[PBEsol] Ca2N (R-3m), neutral O interstitial, 36-atom cell, N-rich: E_f = -4.63 eV
[r2SCAN] Pd3Se4 (#166), neutral missing Se atom (site 2 of 2), Pd-rich limit, 28-atom supercell (remark: doubtful: it includes the strain energy of another functional's geometry): E_f = 0.48 eV
[SevenNet-l3i5 (machine-learned potential)] InSbSSe2, neutral missing In atom in a sheet, supercell size: 35 atoms, reference: pure elements (remark: doubtful: the cells may differ in a second way, such as a distortion that only some of them made, so their differences needn't come from the stated change): E_f = 2.02 eV
[r2SCAN+rVV10+SOC] ordered PbS0.25Se0.75 (#25), neutral Cu interstitial, supercell size: 32 atoms, reference: pure elements (remark: doubtful: it includes the strain energy of another functional's geometry): E_f = 1.00 eV
[PBEsol] AlGa3La3 (#2), neutral missing La atom (next to 2 Al, 6 Ga and 4 La), supercell size: 28 atoms, reference: pure elements: E_f = 2.65 eV
[PBEsol] ordered In0.2Ga0.8P0.2Sb0.8 (#160), neutral In-on-Sb antisite (site 2 of 4), supercell size: 30 atoms, reference: pure elements (remark: doubtful: it relaxed to a cell whose proportions differ from the given one's by over 8%): E_f = 1.22 eV
[SevenNet-0 (machine-learned potential)] ordered Sn0.125Ge0.125Si0.75 (#156), neutral O interstitial, supercell size: 32 atoms, reference: pure elements: E_f = -2.46 eV
[TM] CdPbS2 (#1), neutral missing S atom (site 6 of 6), supercell size: 24 atoms, reference: pure elements (remark: doubtful: it includes the strain energy of another functional's geometry): E_f = 2.54 eV
[HSE06] Al4Cu2Ir (#65), neutral missing Cu atom, supercell size: 28 atoms, reference: pure elements (remark: doubtful: it includes the strain energy of another functional's geometry): E_f = 0.86 eV
[PBEsol] GaAgSc2 (#225), neutral Ga-on-Ag antisite, supercell size: 32 atoms, reference: pure elements: E_f = -0.55 eV
[r2SCAN] Sn4Zn3AgBa2 (#115), neutral Sn-on-Zn antisite (4-fold site), supercell size: 30 atoms, reference: pure elements: E_f = 0.28 eV
[vdW-DF-cx] Cd3Ga2HfO8 (Cm), neutral Hf-on-Cd antisite (site 3 of 3), 28-atom cell, from the pure elements (remark: doubtful: it includes the strain energy of another functional's geometry): E_f = -4.52 eV
[r2SCAN+rVV10] In3NiPt2La3 (#157), neutral native In interstitial, supercell size: 27 atoms, reference: pure elements: E_f = 2.63 eV
[PET-OMAD-S (machine-learned potential)] plumbous chloride (PbCl2) (#225), neutral native Pb interstitial, Pb-rich limit, 24-atom supercell (remark: doubtful: it includes the strain energy of another functional's geometry): E_f = 2.09 eV
[PBEsol] ordered Hg0.375Zn0.625S0.125Se0.875 (#6), neutral missing Zn atom (site 4 of 5), supercell size: 32 atoms, reference: pure elements: E_f = 2.83 eV
[HSE06] SnGe11 (#21), neutral missing Ge atom (site 2 of 5), Sn-rich limit, 24-atom supercell (remark: doubtful: it includes the strain energy of another functional's geometry): E_f = 2.92 eV
[SevenNet-0 (machine-learned potential)] Zn14AgHf (#38), neutral missing Zn atom (next to 12 Zn), supercell size: 32 atoms, reference: pure elements: E_f = 0.42 eV
[AM05] ordered Sn0.4Ge0.3Si0.3 (#8), neutral missing Si atom (site 1 of 3), supercell size: 30 atoms, reference: pure elements (remark: doubtful: it includes the strain energy of another functional's geometry): E_f = 2.10 eV
[PET-OMat-S (machine-learned potential)] Ti2HfMg3N6 (#12), neutral native N interstitial, supercell size: 48 atoms, reference: pure elements: E_f = 3.42 eV
[r2SCAN] Ga6Hf5 (#65), neutral missing Hf atom (site 1 of 3), Hf-rich limit, 44-atom supercell: E_f = 3.20 eV
[r2SCAN] FeRuMg2O6 (#146), neutral Ru-on-Fe antisite, supercell size: 40 atoms, reference: pure elements (remark: doubtful: the cells may be in different spin or electronic states, so their differences needn't come from the stated change): E_f = 0.71 eV
[PBEsol] Zn6Mg6Ca (#191), neutral Ca-on-Zn antisite, supercell size: 39 atoms, reference: pure elements: E_f = 1.27 eV
[PET-OMAD-S+D3(BJ) (machine-learned potential)] ordered YSc1.5In1.5N4 (#115), neutral Y-on-In antisite (site 3 of 3), supercell size: 32 atoms, reference: pure elements: E_f = -4.27 eV
[PET-OMat-S (machine-learned potential)] CoSmSi3 (#42), neutral missing Sm atom, supercell size: 30 atoms, reference: pure elements: E_f = 3.89 eV
[PET-OMat-S (machine-learned potential)] Al2CuPt2Ti (#10), neutral missing Al atom (next to 2 Al, 2 Cu, 4 Pt and 2 Ti), supercell size: 36 atoms, reference: pure elements: E_f = 1.88 eV
[r2SCAN] ordered Sn0.1875Ge0.1875Si0.625 (#8), neutral missing Sn atom (next to 3 Ge and 1 Sn), supercell size: 32 atoms, reference: pure elements: E_f = 2.30 eV
[PBEsol] Hf2Sc2N3 (#2), neutral Sc-on-Hf antisite, supercell size: 28 atoms, reference: pure elements: E_f = -0.28 eV
[PBEsol] Ag2HgSiSe2Te2 (C2), neutral Cu interstitial, 32-atom cell, from the pure elements (remark: doubtful): E_f = 0.94 eV
[r2SCAN] Sr2IrGaO6 (C2/m), neutral O interstitial, 30-atom cell, from the pure elements: E_f = 1.78 eV
[PBEsol] Al2GaIn3As6 (#8), neutral missing Al atom (site 1 of 2), supercell size: 36 atoms, reference: pure elements (remark: doubtful): E_f = 3.80 eV
[r2SCAN+D3(BJ)] AgPt2Mo9 (#10), neutral Pt-on-Mo antisite (site 1 of 4), supercell size: 24 atoms, reference: pure elements: E_f = -0.73 eV
[MS-PBEl] Al6CuAg (#225), neutral Al-on-Cu antisite, supercell size: 32 atoms, reference: pure elements (remark: doubtful: it includes the strain energy of another functional's geometry): E_f = 0.09 eV